[r2SCAN, of the electrons alone, at long wavelengths] wurtzite MgTe [P6_3mc]: birefringence magnitude = 0.022, index of refraction (n) = 2.226
[HSE06, of the electrons alone, at long wavelengths] CsLu(CO3)2 [R-3m]: birefringence magnitude = 0.172, index of refraction (n) = 1.583
[r2SCAN, of the electrons alone] TlPbSCl [Cmcm]: birefringence magnitude = 0.335, index of refraction (n) = 2.891
[r2SCAN, of the electrons alone, at long wavelengths] BaMgS2 [Cmc2_1]: birefringence magnitude = 0.025, index of refraction (n) = 2.099
[r2SCAN, of the electrons alone, at long wavelengths] K4Ba2Bi2O [I4/mmm]: birefringence magnitude = 0.156, index of refraction (n) = 2.669
[r2SCAN, of the electrons alone, at long wavelengths] KTi3O5N [Cmcm]: birefringence magnitude = 0.676, index of refraction (n) = 2.216
[r2SCAN, of the electrons alone, at long wavelengths] KLiPdSb2 [Cmcm]: birefringence magnitude = 0.767, index of refraction (n) = 4.696
[r2SCAN, of the electrons alone, at long wavelengths] SnS2 [I41/amd]: birefringence magnitude = 0.202, index of refraction (n) = 2.890; vs expt.: SnS2 (CdI2 type, P-3m1): size of the birefringence = 0.69 (single crystal, at 690 nm); SnS2 (P-3m1): refractive index = 2.85 (at 589 nm, middle principal value)
[r2SCAN, of the electrons alone, at long wavelengths] LiCuS [Cmcm]: birefringence magnitude = 0.290
[r2SCAN, of the electrons alone, at long wavelengths] AuSc2GeTe5 [P2/m]: birefringence magnitude = 1.127, index of refraction (n) = 3.717
[r2SCAN, of the electrons alone, at long wavelengths] Lu2AgBiTe2 [P-3m1]: birefringence magnitude = 0.289, index of refraction (n) = 3.547
[HSE06, of the electrons alone, at long wavelengths] BiMgO2Br [Cmcm]: birefringence magnitude = 0.061, index of refraction (n) = 2.070